Computed values

Q: What does r²SCAN ΔSCF on r²SCAN+rVV10 geometries give for a surface Ta atom (bonded to 5 N, and to N of the adsorbate; 0.6 Å below the adsorbate-free surface's top heavy atom; one of 3 alike) beside reacted Sn(NMe2)4 (split into C6H18N3Sn (on Ta) and C2H6N (on Ta)) on bare cubic TaN(100), distorted (coverage 0.65 per nm²) (remark: its lab check passed, but had no case like this; the thin slab distorts; the surface is metastable, as it has a lower form; the slab is probably too thin, so it may be 0.4 eV off; its calibration, in a metal, may not carry over; other products may be lower)?
A: The E_B(Ta 4f7/2) (E_F = 0, calibrated to one experimental line) is 24.02 eV.